DFT results

crystal & space group & method & density of states within about 0.2 eV of the Fermi energy [states/eV per atom] \\
\hline
La$_3$CAs & Pm$\bar{3}$m & PBEsol+SOC & 0.742 \\
H$_2$Hg$_2$O$_3$ & P$\bar{3}$m1 & r²SCAN+D3(BJ) & 0.216 \\